Calculated properties

[r2SCAN] HfZrN2 in R-3m: spin polarisation of the current, negative for the minority spin = 0.00 %, lowest plasma frequency of any direction = 7.16 eV, highest plasma frequency of any direction = 8.18 eV, resistivity times mean free path = 7.9 10⁻¹⁶ Ω m², resistivity times mean free path, along the best axis = 7.4 10⁻¹⁶ Ω m², resistivity times mean free path, along the worst axis = 9.0 10⁻¹⁶ Ω m²
[r2SCAN] Nb3Ni2Si in Fd-3m: spin polarisation of the current, negative for the minority spin = 0.00 %, lowest plasma frequency of any direction = 1.64 eV, highest plasma frequency of any direction = 1.64 eV, resistivity times mean free path = 27.7 10⁻¹⁶ Ω m², resistivity times mean free path, along the best axis = 27.7 10⁻¹⁶ Ω m², resistivity times mean free path, along the worst axis = 27.7 10⁻¹⁶ Ω m²
[r2SCAN+rVV10] InSn2Te3 in P-3m1: spin polarisation of the current, negative for the minority spin = 0.00 %, root-mean-square Fermi velocity = 7.28 10⁵ m/s, lowest plasma frequency of any direction = 3.67 eV, resistivity times mean free path = 26.2 10⁻¹⁶ Ω m², resistivity times mean free path, along the best axis = 23.2 10⁻¹⁶ Ω m², resistivity times mean free path, along the worst axis = 27.9 10⁻¹⁶ Ω m²
[r2SCAN+rVV10] CsSn6Te8 in C2/m: spin polarisation of the current, negative for the minority spin = 0.00 %, root-mean-square Fermi velocity = 3.83 10⁵ m/s, lowest plasma frequency of any direction = 0.52 eV, resistivity times mean free path = 42.8 10⁻¹⁶ Ω m², resistivity times mean free path, along the best axis = 25.6 10⁻¹⁶ Ω m², resistivity times mean free path, along the worst axis = 574.4 10⁻¹⁶ Ω m²
[r2SCAN] SrMgGa4 in P6/mmm: spin polarisation of the current, negative for the minority spin = 0.00 %, lowest plasma frequency of any direction = 4.69 eV, highest plasma frequency of any direction = 7.32 eV, resistivity times mean free path = 11.1 10⁻¹⁶ Ω m², resistivity times mean free path, along the best axis = 9.3 10⁻¹⁶ Ω m², resistivity times mean free path, along the worst axis = 17.8 10⁻¹⁶ Ω m²
[r2SCAN] In3Te2 in R-3m: spin polarisation of the current, negative for the minority spin = 0.00 %, lowest plasma frequency of any direction = 0.70 eV, highest plasma frequency of any direction = 2.56 eV, resistivity times mean free path = 55.7 10⁻¹⁶ Ω m², resistivity times mean free path, along the best axis = 38.8 10⁻¹⁶ Ω m², resistivity times mean free path, along the worst axis = 435.5 10⁻¹⁶ Ω m²
[r2SCAN+rVV10] rock-salt yttrium(III) phosphide: spin polarisation of the current, negative for the minority spin = 0.00 %, root-mean-square Fermi velocity = 6.06 10⁵ m/s, lowest plasma frequency of any direction = 1.81 eV, resistivity times mean free path = 93.4 10⁻¹⁶ Ω m², resistivity times mean free path, along the best axis = 93.4 10⁻¹⁶ Ω m², resistivity times mean free path, along the worst axis = 93.4 10⁻¹⁶ Ω m²
[r2SCAN] SrIrGa4 in Pmma: spin polarisation of the current, negative for the minority spin = 0.00 %, lowest plasma frequency of any direction = 3.09 eV, highest plasma frequency of any direction = 4.50 eV, resistivity times mean free path = 22.5 10⁻¹⁶ Ω m², resistivity times mean free path, along the best axis = 17.2 10⁻¹⁶ Ω m², resistivity times mean free path, along the worst axis = 32.2 10⁻¹⁶ Ω m²
[r2SCAN] W2Al3Ge in P1: spin polarisation of the current, negative for the minority spin = 0.00 %, lowest plasma frequency of any direction = 2.31 eV, highest plasma frequency of any direction = 2.70 eV, resistivity times mean free path = 35.9 10⁻¹⁶ Ω m², resistivity times mean free path, along the best axis = 28.4 10⁻¹⁶ Ω m², resistivity times mean free path, along the worst axis = 42.8 10⁻¹⁶ Ω m²
[r2SCAN] δ3-molybdenum mononitride: spin polarisation of the current, negative for the minority spin = 0.00 %, lowest plasma frequency of any direction = 3.25 eV, highest plasma frequency of any direction = 3.60 eV, resistivity times mean free path = 17.9 10⁻¹⁶ Ω m², resistivity times mean free path, along the best axis = 17.6 10⁻¹⁶ Ω m², resistivity times mean free path, along the worst axis = 18.6 10⁻¹⁶ Ω m²
[r2SCAN] CrB-type HfAl in Cmcm: spin polarisation of the current, negative for the minority spin = 0.00 %, lowest plasma frequency of any direction = 3.60 eV, highest plasma frequency of any direction = 6.51 eV, resistivity times mean free path = 12.7 10⁻¹⁶ Ω m², resistivity times mean free path, along the best axis = 7.1 10⁻¹⁶ Ω m², resistivity times mean free path, along the worst axis = 21.1 10⁻¹⁶ Ω m²
[r2SCAN] MoPd3 in R-3m: spin polarisation of the current, negative for the minority spin = 0.00 %, lowest plasma frequency of any direction = 4.91 eV, highest plasma frequency of any direction = 7.26 eV, resistivity times mean free path = 6.5 10⁻¹⁶ Ω m², resistivity times mean free path, along the best axis = 5.2 10⁻¹⁶ Ω m², resistivity times mean free path, along the worst axis = 12.5 10⁻¹⁶ Ω m²
[r2SCAN+D4] LiZrGe in P4/nmm: spin polarisation of the current, negative for the minority spin = 0.00 %, root-mean-square Fermi velocity = 4.69 10⁵ m/s, plasma frequency along a = 4.24 eV, plasma frequency along b = 4.24 eV, plasma frequency along c = 3.28 eV, lowest plasma frequency of any direction = 3.28 eV
[r2SCAN] Hf3TaC4 in R-3m: spin polarisation of the current, negative for the minority spin = 0.00 %, lowest plasma frequency of any direction = 4.60 eV, highest plasma frequency of any direction = 5.04 eV, resistivity times mean free path = 15.6 10⁻¹⁶ Ω m², resistivity times mean free path, along the best axis = 14.6 10⁻¹⁶ Ω m², resistivity times mean free path, along the worst axis = 18.0 10⁻¹⁶ Ω m²
[r2SCAN] AlB2 (aluminium diboride) in P6/mmm: spin polarisation of the current, negative for the minority spin = 0.00 %, lowest plasma frequency of any direction = 8.41 eV, highest plasma frequency of any direction = 10.52 eV, resistivity times mean free path = 9.2 10⁻¹⁶ Ω m², resistivity times mean free path, along the best axis = 6.7 10⁻¹⁶ Ω m², resistivity times mean free path, along the worst axis = 11.2 10⁻¹⁶ Ω m²
[r2SCAN] AcNi2Ge2 in C2/c: spin polarisation of the current, negative for the minority spin = 0.00 %, lowest plasma frequency of any direction = 2.89 eV, highest plasma frequency of any direction = 3.40 eV, resistivity times mean free path = 18.6 10⁻¹⁶ Ω m², resistivity times mean free path, along the best axis = 16.9 10⁻¹⁶ Ω m², resistivity times mean free path, along the worst axis = 20.5 10⁻¹⁶ Ω m²
[r2SCAN] Hf2CP in P63/mmc: spin polarisation of the current, negative for the minority spin = 0.00 %, lowest plasma frequency of any direction = 2.22 eV, highest plasma frequency of any direction = 5.37 eV, resistivity times mean free path = 13.8 10⁻¹⁶ Ω m², resistivity times mean free path, along the best axis = 10.0 10⁻¹⁶ Ω m², resistivity times mean free path, along the worst axis = 61.0 10⁻¹⁶ Ω m²
[r2SCAN] HfTaN2 in Pbcm: spin polarisation of the current, negative for the minority spin = 0.00 %, lowest plasma frequency of any direction = 1.82 eV, highest plasma frequency of any direction = 5.41 eV, resistivity times mean free path = 16.5 10⁻¹⁶ Ω m², resistivity times mean free path, along the best axis = 8.8 10⁻¹⁶ Ω m², resistivity times mean free path, along the worst axis = 62.4 10⁻¹⁶ Ω m²
[r2SCAN] BaSrHfNbO6 in F-43m: spin polarisation of the current, negative for the minority spin = 0.00 %, lowest plasma frequency of any direction = 2.85 eV, highest plasma frequency of any direction = 2.85 eV, resistivity times mean free path = 26.6 10⁻¹⁶ Ω m², resistivity times mean free path, along the best axis = 26.6 10⁻¹⁶ Ω m², resistivity times mean free path, along the worst axis = 26.6 10⁻¹⁶ Ω m²
[r2SCAN] Pd4Au3 in C2/m: spin polarisation of the current, negative for the minority spin = 0.00 %, lowest plasma frequency of any direction = 4.51 eV, highest plasma frequency of any direction = 5.00 eV, resistivity times mean free path = 10.6 10⁻¹⁶ Ω m², resistivity times mean free path, along the best axis = 9.9 10⁻¹⁶ Ω m², resistivity times mean free path, along the worst axis = 11.4 10⁻¹⁶ Ω m²
[r2SCAN+rVV10] LiAcBi in P-6m2: spin polarisation of the current, negative for the minority spin = 19 %, root-mean-square Fermi velocity = 4.60 10⁵ m/s, lowest plasma frequency of any direction = 1.67 eV, resistivity times mean free path = 80.7 10⁻¹⁶ Ω m², resistivity times mean free path, along the best axis = 68.5 10⁻¹⁶ Ω m², resistivity times mean free path, along the worst axis = 88.6 10⁻¹⁶ Ω m²
[r2SCAN+rVV10] Rh3In2S2 in R-3m: spin polarisation of the current, negative for the minority spin = 0.00 %, root-mean-square Fermi velocity = 3.79 10⁵ m/s, lowest plasma frequency of any direction = 3.08 eV, resistivity times mean free path = 20.2 10⁻¹⁶ Ω m², resistivity times mean free path, along the best axis = 20.0 10⁻¹⁶ Ω m², resistivity times mean free path, along the worst axis = 20.4 10⁻¹⁶ Ω m²
[r2SCAN] Sr4In2N in I41/amd: spin polarisation of the current, negative for the minority spin = 0.00 %, lowest plasma frequency of any direction = 1.07 eV, highest plasma frequency of any direction = 2.39 eV, resistivity times mean free path = 41.3 10⁻¹⁶ Ω m², resistivity times mean free path, along the best axis = 29.9 10⁻¹⁶ Ω m², resistivity times mean free path, along the worst axis = 169.1 10⁻¹⁶ Ω m²
[r2SCAN+rVV10] B2 CaCd in Pm-3m: spin polarisation of the current, negative for the minority spin = 0.00 %, root-mean-square Fermi velocity = 8.88 10⁵ m/s, lowest plasma frequency of any direction = 6.63 eV, resistivity times mean free path = 10.4 10⁻¹⁶ Ω m², resistivity times mean free path, along the best axis = 10.4 10⁻¹⁶ Ω m², resistivity times mean free path, along the worst axis = 10.4 10⁻¹⁶ Ω m²